Calculated properties

At the r2SCAN+SOC level, AuPd3Sn6 (space group R-3m, rhombohedral) (remark: doubtful: it includes the strain energy of another functional's geometry) shows a formation enthalpy of -0.33 eV per atom.

At the MACE-MPA-0 (machine-learned potential) level, Cs3RbAg2PAs (space group Pm) shows a formation enthalpy of -0.33 eV per atom.

At the HSE06 level, SnZn3S4 (space group P-43m) shows a formation enthalpy of -0.64 eV per atom.

At the HSE06 level, Ca6P5Sb (space group P31m, trigonal) (remark: doubtful: it includes the strain energy of another functional's geometry) shows a formation enthalpy of -1.11 eV per atom.